r2SCAN meta-GGA run on SnCa2Ba (Cmcm, orthorhombic), (001) face, 9.0 Å thick finished: surface energy σ = 0.62 J/m²
r2SCAN+D3(BJ) run on ordered TiMoS3.5Te0.5 (P3m1, trigonal), Zr_Ti (3-fold site), 1/8 substitution finished: density of states within about 0.4 eV of the Fermi energy = 0.290 states/eV per atom, DOS spin polarization near E_F = 22.02 %, total spin magnetic moment of the cell = 2.884 μ_B, largest atomic spin magnetic moment = 0.539 μ_B
GGA-PBEsol run on CaHOF (Pmn21, orthorhombic), (100) face, 10.6 Å thick finished: surface energy σ = 0.78 J/m²
rMS-RPBEl run on TaTi2B6 (P-31m, trigonal), V_Ti⁰, 54-atom cell, chemical potentials of the pure elements (remark: doubtful: it includes the strain energy of another functional's geometry) finished: defect formation enthalpy ΔH_f = 3.45 eV
r2SCAN+D3(BJ) run on ordered HfS1.4Se0.6 (Cm, monoclinic), free-standing 2D crystal, 2L finished: harmonic mean of the directional hole effective masses = 0.253 m₀
optB86b-vdW run on hexagonal zirconium monoxide, (10-10) face, 16.7 Å thick finished: work function Φ = 3.77 eV
GGA-PBEsol run on Na4HgP2 (R-3m), (11-20) surface, 12.4 Å film finished: electron affinity χ = 2.92 eV
TASK run on MnTiSb (Pnma, orthorhombic) (remark: doubtful) finished: density of states within about 0.4 eV of the Fermi energy = 0.365 states/eV per atom, DOS spin polarization near E_F = -82.94 %, largest atomic spin magnetic moment = 3.803 μ_B
GGA-PBEsol run on CdNa2SiSe4 (I-4, tetragonal), (100) face, 6.7 Å thick finished: VBM depth below vacuum = 5.50 eV
r2SCAN+rVV10+SOC run on Pd3La2MgAs4 (C222, orthorhombic), Ag_Pd (4-fold site), 1/9 substitution finished: density of states within about 0.4 eV of the Fermi energy = 0.287 states/eV per atom
GGA-PBEsol run on V6IrAl (Pm-3), neutral H interstitial, 32-atom cell, from the pure elements finished: defect formation enthalpy ΔH_f = -0.19 eV
HSE06 hybrid DFT run on alpha-gallium oxide (R-3c, rhombohedral), Au_Ga, Au doping level: 6.25% finished: calculated widest band gap in the vicinity of the Fermi level = 2.435 eV, calculated HOMO-LUMO gap = 2.435 eV, total spin magnetic moment of the cell = 2 μ_B, largest atomic spin magnetic moment = 0.962 μ_B; vs experiment: undoped Ga2O3 (α, corundum, R-3c): band gap 5.1 eV
GGA-PBEsol run on ordered TaW0.5Mo0.5 (Fm-3m, cubic), W_Ta⁰, 32 atoms/cell finished: density of states within about 0.4 eV of the Fermi energy = 0.666 states/eV per atom
AM05 run on Al4Pt4Sr3 (I-42m, tetragonal), Ge_Al, 1/12 substitution (remark: doubtful: it includes the strain energy of another functional's geometry) finished: ΔE_sub = 0.11 eV
HSE06 hybrid DFT run on CuRh2Si (Fm-3m, cubic), Zn_Cu, 1/8 substitution finished: density of states within about 0.4 eV of the Fermi energy = 0.233 states/eV per atom
SCAN+rVV10 run on AgNa2P (Cmcm, orthorhombic), Ag_i⁰, 32 atoms/cell finished: calculated widest band gap in the vicinity of the Fermi level = 0.909 eV, calculated HOMO-LUMO gap = 0.000 eV
r2SCAN meta-GGA run on SrCaSi4 (P-3m1), (11-20) surface, 3.9 Å film finished: electron affinity χ = 3.78 eV
DFT-LDA run on HfMgAs2 (R-3m, rhombohedral), (10-10) face, 4.4 Å thick finished: work function Φ = 4.75 eV
AM05 run on ScIn2N3 (P3m1), (11-20) surface, 5.2 Å film finished: VBM depth below vacuum = 4.25 eV
GGA-PBEsol run on Ga6PSb5 (Pm) finished: density of states within about 0.4 eV of the Fermi energy = 0.055 states/eV per atom
r2SCAN+D4 run on K2AgSb (Cmcm), Zn substituting for Ag, 1 in 8 (remark: doubtful) finished: ΔE_sub = 0.82 eV
DFT-LDA run on Sn3Ge8C3 (Cm, monoclinic) finished: density of states within about 0.4 eV of the Fermi energy = 0.134 states/eV per atom
MS-PBEl run on Al8Pt2RhIr5 (Fmmm, orthorhombic) finished: density of states within about 0.4 eV of the Fermi energy = 0.248 states/eV per atom
DFT-LDA run on Ge8Sn4SeSTe10 (Cm, monoclinic) (remark: doubtful: the cells may differ in a second way, such as a distortion that only some of them made, so their differences needn't come from the stated change) finished: harmonic mean of the directional hole effective masses = 0.428 m₀
r2SCAN meta-GGA run on ReSrO3 (C2/m, monoclinic), Nb_Re, 1/6 substitution finished: ΔE_sub = -2.18 eV
r2SCAN meta-GGA run on In3Ga2PSb4 (Imm2), (010) surface, 8.8 Å film finished: surface energy σ = 0.50 J/m²
rev-vdW-DF2 run on Cu2LuSi2 (I4/mmm, tetragonal), (100) face, 7.7 Å thick (remark: doubtful) finished: density of states within about 0.2 eV of the Fermi energy = 0.492 states/eV per atom
PBEsol+D3 run on AgNaC2 (P4/mmm, tetragonal), (110) face, 7.9 Å thick (remark: doubtful: it includes the strain energy of another functional's geometry) finished: surface energy σ = 0.41 J/m²
r2SCAN meta-GGA run on CuZr2P (Amm2, orthorhombic) finished: a = 3.667 Å, b = 3.726 Å, lattice constant c = 10.01 Å
r2SCAN meta-GGA run on AlZnHf4N2 (P-6m2, hexagonal), V_N⁰, 32 atoms/cell finished: density of states within about 0.4 eV of the Fermi energy = 0.404 states/eV per atom
r2SCAN meta-GGA run on Cu2Rh4Sc2B (I4/mmm, tetragonal), Sc_Rh⁰, 36-atom cell, chemical potentials of the pure elements finished: defect formation enthalpy ΔH_f = 1.27 eV
r2SCAN meta-GGA run on cobalt distannide (I4/mcm, tetragonal), Ni_Sn, Ni doping level: 6.25% finished: density of states within about 0.4 eV of the Fermi energy = 0.638 states/eV per atom